DFT results

Ga2O3 in the amorphous phase, Ga atom (bonded to 5 O; 2.62 Å from the defect) at interstitial H (charge +1; as a hydroxyl; nearest metals Ga at 2.5 Å, Ga at 2.6 Å, Ga at 2.6 Å, Ga at 3.2 Å and Ga at 3.3 Å)
functional: r2SCAN
remark: such values missed their lab check; a learned potential made the glass
C_Q(⁷¹Ga): 20.3 MHz
quadrupole asymmetry parameter η: 0.43

amorphous InGaZnO4 generated with a cooling rate of 270 K/ps, Ga atom (bonded to 4 O; 3.21 Å from the defect) at interstitial H (charge -1; as a hydroxyl; nearest metals Zn at 2.5 Å, In at 2.5 Å, In at 2.7 Å, Zn at 2.7 Å and Zn at 2.8 Å)
functional: r2SCAN
remark: such values missed their lab check; a learned potential made the glass; the structure isn't a minimum in HSE06; it may ionize in a larger cell; metals trap two of the electrons, and in HSE06 such forms are almost never as stable as charge +1; includes a lasting rearrangement of the glass
C_Q(⁷¹Ga): 19.6 MHz
quadrupole asymmetry parameter η: 0.50

amorphous In-Ga-Zn oxide (In:Ga:Zn = 1:3:2), Ga atom (bonded to 4 O; 3.49 Å from the defect) at an O vacancy (charge 0; the missing O was bonded to 1 In, 1 Ga and 2 Zn; nearest metals Ga at 1.4 Å, Zn at 1.4 Å, In at 2.5 Å, Zn at 2.7 Å and Zn at 3.4 Å)
functional: r2SCAN
remark: such values missed their lab check; a learned potential made the glass
C_Q(⁷¹Ga): -12.4 MHz
quadrupole asymmetry parameter η: 0.68

amorphous indium gallium oxide with an atomic In:Ga ratio of 1:5, Ga atom (bonded to 4 O and 1 H; to 5 O without the defect; 1.89 Å from the defect) at an O vacancy holding one H (charge -1; as H on metal; the missing O was bonded to 3 Ga; nearest metals Ga at 1.6 Å, In at 1.8 Å, Ga at 2.1 Å, Ga at 3.1 Å and Ga at 3.4 Å)
functional: r2SCAN
remark: such values missed their lab check; a learned potential made the glass; metals trap two of the electrons, and in HSE06 such forms are almost never as stable as charge +1
C_Q(⁷¹Ga): -27.1 MHz
quadrupole asymmetry parameter η: 0.77